First-principles data

| Formula | Symmetry | System | Theory | Remark | Result |
|---|---|---|---|---|---|
| Mg₂Ga₂S₂Se₃ | P3̄m1 | 2D sheet, 1 layer | r²SCAN+D3(BJ) | - | computed smallest valence-to-conduction band gap at the same k-point 1.427 eV |
| TiSi₇C₈ | Cm | carbon-site phosphorus (PC) (site 6 of 8), 1 in 16 | vdW-DF-C09 | doubtful: the moment doesn't fit the electron count, so bands are partly filled on this k-mesh | computed widest band gap in the vicinity of the Fermi level 1.233 eV; computed E_LUMO − E_HOMO 0.000 eV |
| VNi₂Ga | I4/mmm | - | PET-OMat-S (machine-learned potential) | doubtful: it relaxed to a cell whose proportions differ from the given one's by over 8% | minimum optical phonon frequency ω_min at the Γ point (imaginary modes negative) 130.2 1/cm |
| Sc₄IrCoNi₂ | R3̄m | (112̄0) surface, 8.9 Å film | HSE | - | computed electronic band gap 0.00 eV |
| wurtzite-derived BeSiN₂ | - | beryllium-site palladium (PdBe), 1 in 8 | GGA-PBEsol | - | total spin moment per cell 2 μB; max. atomic spin moment ms 0.854 μB |
| ZrCoBi | F4̄3m | - | vdW-DF3-opt2 | - | atomic volume 19.6 Å³/atom |
| MgCu₂SnTe₄ | P4̄2m | tellurium-site antimony (SbTe), 1 in 16 | HSE | doubtful: it includes the strain energy of another functional's geometry | substitutional energy 1.54 eV |
| Ti₅Al | Cmmm | - | GGA-PBEsol | doubtful: it relaxed to a cell whose proportions differ from the given one's by over 8% | DOS within ~0.4 eV of EF 1.258 states/eV per atom |
| Y₅Sc₃As₈ | R3̄m | neutral yttrium vacancy (VY) (site 1 of 3), 32-atom cell, from the pure elements | GGA-PBEsol | - | ΔEf 6.25 eV |
| MnCo₄Ni₄ | - | (100) slab, about 11 Å thick (on the ordered crystal's own axes), with Pt for the outermost Ni | r²SCAN | - | magnetic moment 1.52 μB per atom |
| La8Ge5Sb | I-4 | neutral Ge vacancy (site 2 of 2), 28-atom cell, from the pure elements | rev-vdW-DF2 | - | ΔEf 2.81 eV |
| Sc₂AuGa₃ | P3m1 | (112̄0) surface, 10.8 Å film | PET-OMAD-S (machine-learned potential) | - | surface energy γ 1.40 J/m^2 |
| Sr₂MgSb₂ | Cmc2₁ | (010) surface, 8.8 Å film | TASK | - | E_vac − E_CBM 1.05 eV |
| LaZnAl | Pnma | (010) surface, 9.3 Å film | r²SCAN+SOC | - | DOS within ~0.2 eV of EF 0.536 states/eV per atom |
| NbAu₄ | I4/mmm | - | PET-OMAD-S (machine-learned potential) | - | atomic volume 17.0 Å³/atom |
| La₂ScAg | P4mm | neutral silver vacancy (VAg), 32-atom cell | r²SCAN | - | mean radial displacement of the defect's first coordination shell (positive outward) -0.063 angstrom; maximum change in position of a host atom 0.131 angstrom |
| Y₂GaSi₂ | P4/mbm | neutral hydrogen interstitial (Hᵢ), 30-atom cell | HSEsol | - | DOS within ~0.4 eV of EF 0.300 states/eV per atom |
| CdSnZnO3 | P21/m | Cu substituting for Zn, 1 in 4 | DFT-LDA | - | total spin moment per cell 1 μB; max. atomic spin moment ms 0.533 μB |
| MgAs₂ | I4₁22 | - | HSE03 | - | computed widest band gap in the vicinity of the Fermi level 1.339 eV; computed E_LUMO − E_HOMO 1.339 eV |
| HfPt₃Pd₄ | C2/m | hafnium-site titanium (TiHf), 1 in 4 | PET-OMat-S (machine-learned potential) | - | substitutional energy 0.90 eV |
| HfFe₂Al | Immm | - | PBEsol+DMFT | - | largest lasting magnetic moment of any d shell in the paramagnetic regime 0.462 μB; highest instantaneous on-site magnetic moment of the d electrons 1.719 μB; quasiparticle mass enhancement 1/Z 1.561 |
| Cu₂CoBr₄ | I4̄2m | (101) surface, 9.9 Å film | HISS | - | E_vac − E_CBM 3.44 eV |
| Y2CoMnO6 | P21/c | (010) surface, 5.6 Å film | r²SCAN+rVV10 | - | ionization energy 5.37 eV |
| ordered Cd₀.₅Zn₀.₅S₀.₅Se₀.₅ | Pm | sulfur-site bismuth (BiS) (site 1 of 4), 12.5% Bi | r²SCAN | doubtful: the moment doesn't fit the electron count, so bands are partly filled on this k-mesh | total spin moment per cell 0.778 μB; max. atomic spin moment ms 0.195 μB |
| CsRb₂MgBr₅ | Immm | rubidium-site barium (BaRb), 1 in 8 | MACE-MPA-0 (machine-learned potential) | - | substitutional energy -1.01 eV |
| Y₃CoAl₃Si₂ | P31m | neutral cobalt antisite on the silicon site (CoSi), 27-atom cell | HSE | - | DOS within ~0.4 eV of EF 0.269 states/eV per atom |
| Cd₆S₅Se | C222 | - | HSE | - | G_Hill 18.36 GPa; Young's modulus (Voigt–Reuss–Hill average) 49.82 GPa; polycrystalline Poisson's ratio ν (Hill average) 0.356; isotropic aggregate VP 4.116 km/s; isotropic aggregate VS 1.945 km/s; elastic Debye temperature θD 219.8 K |
| Rh₄Co₅ | I4/mmm | (110) surface, 10.8 Å film | WC | - | magnetic moment 1.20 μB per atom |
| TiPt2Zn2 | C2/m | (001) surface, 13.3 Å film | BEEF-vdW | doubtful: it includes the strain energy of another functional's geometry | surface energy γ 1.16 J/m^2 |
| wurtz-stannite MgCu₂SiS₄ | - | silicon-site molybdenum (MoSi), 1 in 4 | HSE | doubtful: two programs disagree under PBEsol | max. atomic spin moment ms 1.339 μB |
| Ti₃Nb₃C₂N₄ | Pm | neutral nitrogen vacancy (VN) (next to 5 Nb and 1 Ti), 24-atom cell, from the pure elements | BEEF-vdW | doubtful: it includes the strain energy of another functional's geometry | ΔEf 1.53 eV |
| AuSnSbTe3 | P21/m | - | HSE | - | computed electronic band gap 0.59 eV |